formula	space group	case	theory	remark	result
ferroelectric o-phase (Pca21) Hf₀.₅Zr₀.₅O₂ (001) layer between two grounded Ru (0001) contacts	-	8 cation planes thick, ordered alloy, hcp Ru strained to fit the film, abrupt single-domain model, polarization counted from cubic fluorite, polarized from bottom to top, with one O vacancy in the outermost layer at the top interface, one per 79 Å², neutral cell	RPBE on r2SCAN+rVV10 geometries	not checked against measurements; the electrode is strained by up to 5.9%	energy of vacancy formation (uncorrected, O₂ reservoir at 0 K) 3.47 eV
Si(100)-(2×1) with the dangling bond of each dimer atom saturated by H	-	band of the C-N stretch of N bonded to C and Mo (mixed with the Mo-N stretch of N bonded to C and Mo; the 3rd highest in wavenumber of 3 such; 2 modes per cell) at the reacting site after the step Si-H* + Mo(NtBu)2(NMe2)2 → Si-Mo(NtBu)2(NMe2)* + HNMe2, 1.2 nm² cell	DFT (PBEsol)	not checked against measurements; the product may have lower forms	IR intensity per cell with the field normal to the surface 0.1 km/mol
monoclinic HfO2	P21/c	Sc on Hf's site next to Zr on Hf's site, charge 0, spin 1/2, about C1 symmetry, nucleus: O with 3 Hf at 2.04 to 2.18 Å, 2.71 Å from the atom with the most spin	HSE06 hybrid DFT	-	¹⁷O A-tensor eigenvalue of smallest magnitude -0.87 MHz; ¹⁷O principal hyperfine coupling constant (middle by magnitude) -1.30 MHz; principal component of A(¹⁷O) with the largest absolute value -28.8 MHz; A_iso^core(¹⁷O) 7.72 MHz
a bilayer of GaSe-type Ga2SSe (Se-Ga-Ga-S from the bottom) on ZrS2 with its upper layer shifted 5/6 of the cell's long diagonal from AbC CbbC stacking	-	sites lettered from the bottom, anions in capitals, strained to a common lattice, AbC AccA is at 1/3	r2SCAN+rVV10	not checked against measurements	energy relative to AbC AccA stacking 45.36 meV per unit cell; interlayer separation measured between the facing planes of atoms 3.489 Å; potential step (top vacuum minus bottom vacuum) -106.8 mV